DFT results

Formula & Symmetry & Case & Method & Remark & Average κ$_{L}$ at 300 K without isotope scattering (r2SCAN+U, phonon BTE) [W/m-K] \\
\hline
orthorhombic CuTa2O6 & Pmmm & temperature: 300 & r2SCAN+U & without scattering by spins & 9.58 \\